* F-adsorbed Ru(10-10) (θ = 8.7 F/nm², initially adsorbate-free surface), reaction 1/2 F2(g) → F(surface), A = 0.92 nm² per surface cell: rev-vdW-DF2//r2SCAN+rVV10 (remark: r2SCAN+rVV10 missed its lab check; its electronic state is in doubt; r2SCAN+rVV10's magnetism here may be an artefact) mean reaction energy (from zero up to this coverage) -3.14 eV, mean reaction energy (from 6.5 per nm² up to this coverage) -2.85 eV
* a-GaZnO (Ga:Zn = 2:1), O vacancy holding two H (charge +1; as H2; the missing O was bonded to 2 Ga and 2 Zn; nearest metals Ga at 2.2 Å, Ga at 2.3 Å, Zn at 2.3 Å, Zn at 2.4 Å and Zn at 3.4 Å): DFT-r2SCAN (remark: not checked against measurements; a learned potential made the glass; this form is never the stable one in HSE06) standard deviation of the whole ESR pattern from In, Ga and H hyperfine splittings 51.5 mT, standard deviation of the whole ESR pattern from In, Ga and H hyperfine splittings (without the nucleus that adds most) 6.0 mT, participation ratio of the spin (as a share of a cell of about 170 atoms) 0.056
* interstitial B transport along the Σ3 (111)[1-10] symmetric tilt grain boundary of CsCl-prototype NiAl: DFT-r2SCAN (remark: not checked against measurements) segregation energy from the same defect in bulk NiAl (negative if bound) -1.49 eV
* 4H-SiC, defect pair of a substitutional F impurity at the C site and a substitutional Ge impurity at the Si site, 4H, q = -1, C1 defect symmetry: DFT-r2SCAN bond length F-Si (at the defect) 1.631 Å, net spin moment 0 μB
* an α-In2Se3-type monolayer of AlInS3 (S-Al-S-In-S from the bottom), the polar form is the one with its fourfold metal below, in a form with sixfold metals and the middle anion centred (AbCaB), on the polar form's lattice: DFT-r2SCAN (remark: not checked against measurements) energy relative to the polar form 410.83 meV per 5-atom cell
* HfO$_{2}$ (polar orthorhombic Pca2₁) doped with Sr on 6.25% of the cation sublattice and charge-balanced by vacancies on 3.12% of O sites, (001) growth plane, +2% biaxial strain, disorder represented by a single quasi-random Hf$_{30}$Sr$_{2}$O$_{62}$ supercell: r2SCAN+rVV10 mean polar displacement of the anions from their fluorite sites 0.254 Å, mean in-plane stress (positive if tensile) 7.6 GPa
* a Si dangling bond (backed by three Si) near the interface of HfO2 on Si(001), 0.6 Å into the Si from interface 1, the upper (001) face of Si against HfO2, total charge 0, reaction: Si-F + H2O → Si-OH + HF: DFT-r2SCAN (remark: one path at one site in one model; the bonds that change differ from those named; an end point may not be fully relaxed; the path dips below its end; only H's modes are counted, with one too many at the saddle; not checked against measurements) zero-point correction to the forward barrier (with hydrogen) -0.011 eV, zero-point correction to the forward barrier (with deuterium) -0.008 eV, zero-point correction to the reverse barrier (with hydrogen) 0.059 eV, zero-point correction to the reverse barrier (with deuterium) 0.042 eV, zero-point correction to the reaction energy (with hydrogen) -0.070 eV, zero-point correction to the reaction energy (with deuterium) -0.050 eV
* O vacancy near the SiO$_{2}$/4H-SiC interface on the polar basal-plane faces, 3.1 Å into the amorphous SiO2 from interface 1, the Si face, (0001), of 4H-SiC against SiO2, total charge 0, reaction: Si-Si + NH3 → Si-NH2 + H-Si: DFT-r2SCAN (remark: one path at one site in one model; the bonds that change differ from those named; an end point may not be fully relaxed; not checked against measurements) energy of the transition state relative to the neutral site alone and NH3 in the gas 1.77 eV